Simulation summary

According to r2SCAN on HSE06 geometries, Cu on Zn's site next to Li on Zn's site in wurtzite ZnO (P63mc) (charge 0, spin 1, about Cs symmetry, nucleus: Cu with 4 O at 1.85 to 1.92 Å, part of the defect and with the most spin) (remark: transition-metal guests' couplings missed their lab check; much of the isotropic part may be the PAW potential's error; the orbital term is left out, and may be large) has an A_iso(⁶³Cu) of -193 MHz.